| crystal | symmetry | case | theory | remark | result | expt. |
|---|---|---|---|---|---|---|
| LuLaO3 | Pnma, orthorhombic | - | DFT (r2SCAN) | - | electronic permittivity by r2SCAN 4.36 | - |
| CaCu2SiSe2S2 | C2 | - | DFT (r2SCAN) | - | shear modulus 15 GPa; Young's modulus 42 GPa | - |
| Sn2Ag3Ge3P6 | I-43m, cubic | - | HSE06 with spin-orbit coupling | - | excess of the least direct gap over the band gap by HSE06 with spin-orbit coupling 0.04 eV; narrowing of HSE06's band gap by spin-orbit coupling 0.01 eV | - |
| YRh2Ge2 | I4/mmm | (103) surface, slab: large | RPBE | - | adsorption energy of CO by RPBE -1.257 eV | - |
| GaSbO4 | Cmmm | - | hybrid DFT (HSE06) | - | volume 11 Å³/atom | - |
| Ga9Rh3La2 | C2/c, monoclinic | neutral Ga vacancy, Ga-rich regime | DFT (r2SCAN) | - | defect formation energy 1.7 eV | - |
| Sn3TiNd4O14 | R-3m, rhombohedral | - | hybrid DFT (HSE06) | 4f levels left out | calculated band gap 4.5 eV | - |
| Al5Sb3Te3 | Pmm2, orthorhombic | - | r2SCAN+rVV10 | - | shear modulus 23 GPa; Young's modulus 59 GPa | - |
| Bi16O25 | I-42m, tetragonal | - | hybrid DFT (HSE06) | - | calculated band gap with spin-orbit coupling 0.59 eV; density 8.95 g/cm³; energy above competing phases 61 meV/atom | - |
| Cd3In2Se6 | R3 | - | DFT (r2SCAN) | - | net moment 0.0 μB/atom | - |
| Ba2GeS4 | P2_1/m, monoclinic | neutral S vacancy, S-rich regime | DFT (r2SCAN) | - | defect formation energy 2.0 eV | - |
| Ni5Ca | P6/mmm, hexagonal | nonmagnetic calculation | DFT (r2SCAN) | - | density 6.97 g/cm³; cohesive energy 4.27 eV/atom; states at Fermi level 1.229 per eV per atom | Ni5Ca (CaCu5 type, P6/mmm): density = 6.61 g/cm³ (calculated from lattice parameters) |
| MnSr3N3 | P6_3/m, hexagonal | neutral N vacancy | DFT (r2SCAN) | - | change of the net moment by a vacancy 1.03 μB | - |
| Pt2NiCo | P4/mmm, tetragonal | neutral Ni vacancy, Ni-rich regime | DFT (r2SCAN) | - | defect formation energy 1.1 eV | - |
| α-Si3N4 | P31c, trigonal | C interstitial | DFT (r2SCAN) | with the framework broken | binding energy of one added C atom -6.23 eV | - |
| perovskite-type Rh3LuB | - | - | DFT (r2SCAN) | - | bulk modulus 204 GPa | - |
| SrBa3Sb2O9 | P6_3/m, hexagonal | - | DFT (r2SCAN) | - | energy of formation -2.5 eV/atom | - |
| Sn16Cu19 | P1, triclinic | - | r2SCAN+rVV10 | - | energy of formation 0.0 eV/atom | - |
| beta-NaFeO2-type ZnGeN2 | - | - | the study of doping limits (r2SCAN, against HSE06's band edges) | - | n-type doping limit below the conduction-band bottom -0.01 eV; p-type doping limit above the valence-band top 1.24 eV; lower doping limit -0.01 eV | - |
| orthorhombic LaScO3 | Pnma | (100) surface | band alignment (HSE06, as a correction to r2SCAN) | - | barrier for electrons from GaAs by HSE06 2.92 eV; barrier for holes from GaAs by HSE06 1.59 eV; limiting barrier from GaAs by HSE06 at the most stable face 1.59 eV | - |
| SbTe2F6 | P-1, triclinic | - | G0W0@r2SCAN (with r2SCAN's spin-orbit coupling added) | - | calculated least direct gap by G0W0 with spin-orbit coupling 3.28 eV; calculated excess of the least direct gap over the band gap by G0W0 with spin-orbit coupling 0.00 eV | - |
| In2TeS5 | P1, triclinic | - | G0W0@r2SCAN (with r2SCAN's spin-orbit coupling added) | - | calculated least direct gap by G0W0 with spin-orbit coupling 2.95 eV; calculated excess of the least direct gap over the band gap by G0W0 with spin-orbit coupling 0.14 eV | - |
| Zn16Si16Sb31As (1 0 0) | C2, monoclinic | - | DFT (r2SCAN) | may be polar | surface energy 0.7 J/m2 | - |
| Pr2(CN2)3 | C2/m | - | hybrid DFT (HSE06) | 4f levels left out | calculated least direct gap 3.68 eV | - |
| MnHf24Si15 | Imm2, orthorhombic | - | DFT (r2SCAN) | - | net moment 0.1 μB/atom | - |
| Sr2SiS4 | P2_1/m, monoclinic | site: Sr1 | r2SCAN+U ΔSCF, scaled to measurement | - | energy of Ce³⁺'s lowest 4f-5d absorption 3.19 eV; energy of Ce³⁺'s 5d-4f emission 2.82 eV | - |
| CaAl(HAsO4)(AsO4)·2H2O (0 0 1) | P2_1, monoclinic | differently terminated | r2SCAN+rVV10 | - | surface energy 0.8 J/m2 | - |
| orthorhombic Zr3N4 | - | O interstitial | the study of a defect in HSE06 (with r2SCAN's lattice and size correction) | - | defect's acceptor level by HSE06, above the valence-band top 1.10 eV; defect's deepest level by HSE06, from the nearer band edge 0.92 eV | - |
| Ga8FeSi7O28 (1 0 -1) | P1, triclinic | - | DFT (r2SCAN) | - | surface energy 1.0 J/m2 | - |
| Bi2Sr5O2 | Ima2, orthorhombic | - | hybrid DFT (HSE06) | - | volume 30 Å³/atom | - |
| Zn3Ag2Y | P6/mmm, hexagonal | - | RPBE | +2.77 eV and +2.06 eV on other faces | adsorption energy of C by RPBE 2.28 eV | - |
| TlAu2Sb2 | C2/m, monoclinic | - | r2SCAN+rVV10 | - | net moment 0.0 μB/atom | - |